Calculated properties

Within transition-state theory on rev-vdW-DF2//r²SCAN+rVV10, the etch step (*Ge)2(*GeCl)GeCl + MeOH(g) → (*Ge)2(*GeCl)Ge(OCH3) + HCl(g) (MeOH replacing Cl) on Ge(100)-(2×1), with one Cl on each dimer atom (1.28 nm² cell) (remark: r2SCAN+rVV10 missed its lab check on barriers; the products lie above the transition state; the saddle may be that of another motion) is found to have a log10 of the rate of crossing the barrier in s⁻¹ (from the gas at 1 Torr, per free site, 25 °C) of -3.8, a log10 of the rate of crossing the barrier in s⁻¹ (from the gas at 1 Torr, per free site, 250 °C) of -1.7, a log10 of the rate of crossing the barrier in s⁻¹ (from the gas at 1 Torr, per free site, 600 °C) of -0.4, a log10 of the rate constant of crossing the barrier in s⁻¹ (from the adsorbed state, 25 °C) of 2.1, a log10 of the rate constant of crossing the barrier in s⁻¹ (from the adsorbed state, 250 °C) of 6.4 and a log10 of the rate constant of crossing the barrier in s⁻¹ (from the adsorbed state, 600 °C) of 8.7.

Within PBE0-D3(BJ)/SMD//B3LYP-D4, the Ga–O bond-breaking step in the wet etching of Ga₂O₃ (modeled by the Ga(OH)₂(H₂O)-OGa(OH)₂(H₂O) cluster) by CH3COOH(aq) (plus 3 explicit H2O, etchant conc. 1 M, route beginning with attachment of the incoming group to the metal) (remark: this method missed its lab check; the change with temperature is unreliable; the metal has fewer neighbors than in many solids, so may react far more easily than its film; the metal may hold too few waters; ωB97M-V's barriers on metals are below measured ones; forms with a further bridge, which can be much lower, were left out) is found to have a log10 of the Eyring rate per bond in s⁻¹ (80 °C, 1 mol/L of etchant) of 7.0.

Within r²SCAN+rVV10, wurtzite AlN with Zn on 12.5% of the cation sites and Ti on 12.5% of the cation sites (stress-free, one quasi-random Al36Zn6Ti6N48 cell) is found to have a mean Born effective charge of Al (perpendicular to c) of 2.64 e, a mean Born effective charge of Al (along c) of 2.78 e, a mean Born effective charge of Ti (perpendicular to c) of 3.46 e, a mean Born effective charge of Ti (along c) of 3.88 e, a mean Born effective charge of Zn (perpendicular to c) of 1.80 e and a mean Born effective charge of Zn (along c) of 2.02 e.

Within r²SCAN on r²SCAN+rVV10 geometries, a C atom (bonded to 3 H and C) of intact adsorbed acetic acid on bare NiAl(110) surface (θ = 1.08 nm⁻²) (remark: at best metastable, as a reacted form is lower) is found to have a Bader charge of C (ground state) of 0.04 e.

Within PBE0-D3(BJ)//ωB97X-D3(BJ), the gas-phase dissociation SnH2(NHMe2) → SnH(NHMe2) + H (remark: not checked against measurements) is found to have a bond dissociation energy at 0 K of 2.67 eV.

Within a collision-limit estimate on ωB97M-V//PBE0-D3(BJ), the gas-phase reaction LaCp2(OSiMe3) → LaCp2 + OSiMe3 (remark: not checked against measurements) is found to have a log10 of an upper bound on the high-pressure rate constant in s⁻¹ (200 °C) of -43.2, a log10 of an upper bound on the high-pressure rate constant in s⁻¹ (300 °C) of -32.4 and a log10 of an upper bound on the high-pressure rate constant in s⁻¹ (400 °C) of -24.9.

Within r²SCAN+rVV10//rev-vdW-DF2, CHNH₂* dissociation into NH₂* and CH* on F-precovered Ir(111) (9.7 F/nm²) (lateral cell area: 1.03 nm²) (remark: the same calculation in rev-vdW-DF2 missed its lab check on clean surfaces' barriers) is found to have an activation barrier from the adsorbed reactant of 1.50 eV, a reverse activation barrier from the separately adsorbed products of 1.15 eV and an energy of the transition state less that on the clean surface, both relative to the gas of -0.78 eV.

The recoil ejection of H from the surface of β-Si3N4(0001) with 6.0 F and 6.0 NH per nm² (kick along the outward normal to the H atom, which has 1 H-N bond to the surface and lies 0.45 Å below the highest atom, 1.50 nm² cell at 0 K, one trajectory after a recoil of 5.455 eV) was studied in r²SCAN molecular dynamics, where its rise of the H (at 1.8 fs) equals 0.53 Å, its rise of the H (at 4.46 fs) equals 1.03 Å, its rise of the H (at 10.15 fs) equals 1.56 Å, its rise of the H (at 16.85 fs) equals 2.01 Å, its rise of the H (at 24.91 fs) equals 2.53 Å and its rise of the H (at 33.11 fs) equals 3.07 Å.

Within ωB97X-D3(BJ), GeH₄ + Si₂H₆ → GeH₃SiH₃ + SiH₄ (silylation, gas phase) is found to have a Ge-H distance (reacting bond in the first reactant) of 1.53 Å, a Ge-H Mayer bond order (reacting bond in the first reactant) of 0.96, a Hirshfeld charge on the Ge in the first reactant of 0.24 e, a Si-Si distance (reacting bond in the second reactant) of 2.33 Å, a Si-Si Mayer bond order (reacting bond in the second reactant) of 0.95 and a Hirshfeld charge on the Si at the reaction site in the second reactant of 0.2 e.

Within HSE06 + Boltzmann transport with a constant mean free path, Nb₃Sb (niobium antimonide) in Pm-3n (DFT-r2SCAN optimised crystal structure) (remark: not checked against measurements) is found to have a transverse orbital magnetoresistance Δρ/ρ (averaged over three axes, with field times mean free path at 100 T nm) of 6.1 %, a transverse orbital magnetoresistance Δρ/ρ (averaged over three axes, with field times mean free path at 1000 T nm) of 110 %, a longitudinal orbital magnetoresistance Δρ/ρ (averaged over three axes, with field times mean free path at 100 T nm) of 2.1 % and a longitudinal orbital magnetoresistance Δρ/ρ (averaged over three axes, with field times mean free path at 1000 T nm) of 24 %.

Within ωB97X-D3(BJ), the reactant complex for MoOCl₄(g) + Si(OH)₂(OSiH₃)₂(g) → MoO(OSi(OH)(OSiH₃)₂)Cl₃(g) + HCl(g) (singlet; second reactant: a molecular model of a geminal silanol; surface modeled: silica) is found to have an entropy at 298 K and 1 bar relative to the separated reactants of -194.6 J/(mol K) and a total Hirshfeld charge on the first reactant's atoms of 0.00 e.

B on C's site next to N on C's site in C in Fd-3m (in its lowest form at each charge) was studied in HSE06, where its change in formation energy at a hydrostatic volume change of -1.5% (charge -1, Fermi level at the valence band top) equals 136 meV, its change in formation energy at a hydrostatic volume change of +1.5% (charge -1, Fermi level at the valence band top) equals -136 meV, its change in formation energy at -2% biaxial strain in the (001) plane in the most favourable orientation (charge -1, Fermi level at the valence band top) equals 104 meV, its change in formation energy at +2% biaxial strain in the (001) plane in the most favourable orientation (charge -1, Fermi level at the valence band top) equals -619 meV, its change in formation energy at -1% strain under uniaxial stress along [110] in the most favourable orientation (charge -1, Fermi level at the valence band top) equals -52 meV and its change in formation energy at +1% strain under uniaxial stress along [110] in the most favourable orientation (charge -1, Fermi level at the valence band top) equals -233 meV.

Within ωB97M-V//r²SCAN+rVV10, the reaction OH* + EtOH → OEt* + H2O (EtOH = ethanol) on OH-terminated a-WO₃ (4.1 OH/nm²) as a model for tungsten native oxide (slab cell with a surface area of 1.46 nm²) (remark: not checked against measurements; one patch of a glass that a learned potential made) is found to have a reaction energy (from the separated reactants to the separated products) of -0.18 eV.

Within scalar-relativistic MP2, an isolated pair of neutral Rb and In atoms (lowest electronic state found, relative to the separate atoms) (remark: not checked against measurements) is found to have an interaction energy (0.9 Å apart) of 343.6 eV, an interaction energy (1 Å apart) of 217.9 eV, an interaction energy (1.1 Å apart) of 143.1 eV, an interaction energy (1.2 Å apart) of 96.62 eV, an interaction energy (1.3 Å apart) of 66.52 eV and an interaction energy (1.4 Å apart) of 46.37 eV.

The ligand transfer F* + Si(CH3)4 → CH3* + SiF(CH3)3, which hands CH3 to a top Hf atom (originally bonded to 6 F) on amorphous HfF₄ (A = 1.39 nm² per surface cell) was studied in r²SCAN+rVV10 (remark: one site of one small amorphous model), where its zero-point correction to the activation barrier (from the adsorbed state) equals 0.00 eV, its zero-point correction to the transition-state energy (relative to the separated reactants) equals 0.00 eV, its zero-point correction to the adsorption energy before reaction equals 0 eV and its zero-point correction to the reaction energy (from the separated reactants to the separated products) equals -0.04 eV.

N occupying the oxygen site in underdense a-InGaZnO₄ (ρ = 5.24 g cm⁻³) (O site with Ga, Zn and In neighbors at 1.82, 1.90 and 2.11 Å in the pristine host, Fermi level at the CBM, relative to ½N₂ and ½O₂) was studied in DD-PBE0 (remark: a learned potential made the glass; not checked against measurements, and a related check on crystals missed; a single hole may be bound too weakly; one site in one model), where its formation energy (charge 0) equals 4.66 eV.

Mg/Zr co-substituted wurtzite GaN with cation-site fractions of 8.33% Mg and 8.33% Zr (film orientation (0001), +2% biaxial strain, single quasi-random Ga₄₀Mg₄Zr₄N₄₈ supercell, mono-domain) was studied in r²SCAN+rVV10 (remark: not checked against measurements), where its elastic constant C11 equals 292 GPa, its elastic constant C12 equals 111 GPa, its elastic constant C13 equals 98 GPa, its elastic constant C33 equals 285 GPa and its elastic constant C44 equals 90 GPa.

An interstitial F atom in cubic BAs (in the q = -1 charge state) was studied in r²SCAN, where its distance from F to As (the 4 nearest As) equals 2.13 Å, its stretching force constant between F and As (the 4 nearest As) equals 2.9 eV/Å², its distance from F to B (the 6 nearest B) equals 2.45 Å and its stretching force constant between F and B (the 6 nearest B) equals 2.5 eV/Å².

Cl⁺ fragment ion production via e⁻ + SbFCl → SbF + Cl⁺ + 2e⁻ in the gas phase was studied in CCSD(T)//ωB97X-D3(BJ) (remark: not checked against measurements), where its thermochemical threshold energy at 0 K equals 16.16 eV.

Ni on Pt's site in PtSi in Pnma was studied in PBEsol (remark: not checked against measurements; the crystal distorts easily, so it may depend on the cell), where its formation energy relative to that of Ni's most stable site (extreme Pt-rich limit, where a native defect costs no energy) equals 0.00 eV, its formation energy relative to that of Ni's most stable site (extreme Si-rich limit, where a native defect costs no energy) equals 0.00 eV and its formation energy relative to that of Ni's most stable site (chemical potentials midway between their two extremes) equals 0.00 eV.

Within r²SCAN+rVV10, O-deficient, Ga-doped monoclinic Hf₀.₅Zr₀.₅O₂ (P21/c), 18.8% of cation sites holding Ga and 4.69% of O sites empty for charge neutrality (zero stress, one Hf₁₃Zr₁₃Ga₆O₆₁ special quasirandom structure (SQS)) is found to have an effective coordination number of O of 3.2 and a mean bond length of O of 2.085 Å.

Within ωB97M-V//ωB97X-D3(BJ), cleavage of free ScFCl₂⁺ into ScCl₂ and F with the charge retained on the F fragment (remark: not checked against measurements) is found to have a dissociation energy at 0 K of 13.21 eV.

vanadium on W's site beside O on Se's site in free-standing monolayer 2H-WSe2 was studied in HSE06 (remark: such sites, shapes and spins missed their lab check), where its distance from the V atom to its nearest neighbour, O (charge 0) equals 1.97 Å, its Bader charge of the V atom (charge 0) equals 1.41 e, its distance from the O atom to its nearest neighbour, V (charge 0) equals 1.97 Å, its Bader charge of the O atom (charge 0) equals -1.18 e, its net spin moment (charge -1) equals 0.0 μB and its distance from the V atom to its nearest neighbour, O (charge -1) equals 2.00 Å.

Within r²SCAN on r²SCAN+rVV10 geometries, a Si atom (in Cl2Si; bonded to 2 Cl, and to 3 Co of the surface) of reacted SiHCl3 (split into Cl2Si (on Co), H (on Co) and Cl (on Co)) on adsorbate-free Co(0001) (θ = 1.19 nm⁻²) (remark: other products may be lower) is found to have a Bader charge of Si (ground state) of 1.48 e, a Bader charge of Si (with the core hole, counting its charge) of 0.66 e and an adsorbate's gain of Bader electrons with the core hole (which overstates the charge transfer) of 1.40.